First-principles data

| compound | symmetry | system | method | result | experiment |
|---|---|---|---|---|---|
| hexagonal MgN<sub>2</sub>Ta | P6<sub>3</sub>/mmc | - | r2SCAN | formation energy -1.3 eV per atom | - |
| orthorhombic BaGe<sub>2</sub> | - | - | r2SCAN+rVV10 | net magnetic moment 0.0 μB per atom | - |
| hexagonal KNbS<sub>2</sub> | P-6m2 | - | HSE06 | calculated band gap 1.1 eV | - |
| tetragonal Co<sub>2</sub>Fe<sub>3</sub>Ir<sub>3</sub> | P4mm | - | r2SCAN | bulk modulus 234 GPa | - |
| wurtzite AsB | P6<sub>3</sub>mc | temperature: 300 | r2SCAN | lattice thermal conductivity along c at 300 K by the Boltzmann equation in r2SCAN 885.63 W/(m K) | AsB (zincblende, F-43m): thermal conductivity = 1300 W/(m K) (single crystal, 298 K, nearly defect-free) |
| chalcopyrite BeN<sub>2</sub>Si | - | - | r2SCANh | calculated band gap 4.9 eV | - |
| trigonal AlGe<sub>2</sub>LaO<sub>9</sub>Sr<sub>2</sub> | P3m1 | - | r2SCAN | formation energy -2.8 eV per atom | - |
| monoclinic AgInMg<sub>2</sub>Se<sub>4</sub> | Cm | - | phonons at Γ and the response to a field (r2SCAN+rVV10) | static permittivity, as AMSET was given it 9.0; polar phonon's effective energy 24 meV | - |
| cubic AcGaO<sub>6</sub>SrTi | F-43m | gap: own, wavelength: 266, thickness: 500 | r2SCAN with independent particles and PBE0's gap | spread of the onset of absorption between polarisations 0.00 eV; absorption coefficient at 266 nm 0.00 per μm; limiting solar efficiency of a film 500 nm thick 0.0 %; electronic permittivity by independent particles 4.15; Abbe number 43.1 | - |
| orthorhombic N<sub>4</sub>W<sub>2</sub>Zr | Pbcn | temperature: 300 | r2SCAN | lattice thermal conductivity along c at 300 K by the Boltzmann equation in r2SCAN 37.09 W/(m K) | - |
| tetragonal NbNdO<sub>4</sub> | I4<sub>1</sub>/amd | - | the free ion's multiplets | free f ion's effective moment at 300 K 3.7 μB | - |
| orthorhombic AlC<sub>2</sub>Hf<sub>4</sub> | Cmcm | - | r2SCAN | net magnetic moment 0.0 μB per atom | - |